Li2CaSiO4 (space group Pmn21) by r²SCAN => static relative permittivity 8.8
LaSbO2Se (space group I4mm) by r²SCAN => static relative permittivity 53.6